hexagonal La3BeInS7 in P6_3, no. 173 by r2SCAN meta-GGA → polaron mass for holes 2.4 mₑ
monoclinic ordered Cd0.5Zn0.5Te in Cm, no. 8 by r²SCAN+rVV10 and r²SCAN → polaron mass for holes 0.53 mₑ
orthorhombic ZnGaON in Pca2_1, no. 29 by r2SCAN meta-GGA → polaron mass for holes 2.0 mₑ
orthorhombic Sr2Si by r2SCAN meta-GGA → polaron mass for holes 0.50 mₑ
tetragonal AgInSiS4 in I-4, no. 82 by r2SCAN meta-GGA → polaron mass for holes 1.5 mₑ
orthorhombic YWN3 in Ama2, no. 40 by r2SCAN meta-GGA → polaron mass for holes 1.8 mₑ
trigonal Sr2Zn2O2TeSe in P3m1, no. 156 by r2SCAN meta-GGA → polaron mass for holes 1.2 mₑ
orthorhombic SrYAgSe2S in Cmcm, no. 63 by r2SCAN meta-GGA → polaron mass for holes 0.93 mₑ
tetragonal ordered CdTe0.25Se0.5S0.25 in I-42m, no. 121 by r²SCAN+rVV10 and r²SCAN → polaron mass for holes 0.64 mₑ
triclinic TeSe3O in P1, no. 1 by r²SCAN+rVV10 and r²SCAN → polaron mass for holes 1.6 mₑ
rhombohedral MgAl2TiO6 in R3, no. 146 by r2SCAN meta-GGA → polaron mass for holes 12 mₑ
orthorhombic CuGaSeS in I2_12_12_1, no. 24 by r2SCAN meta-GGA → polaron mass for holes 0.69 mₑ